First-principles data

Al2Ni3Ti in P-3m1
functional: r2SCAN
R at λ = 450 nm: 50 %
R at λ = 550 nm: 44 %
R at λ = 633 nm: 45 %
R at λ = 650 nm: 44 %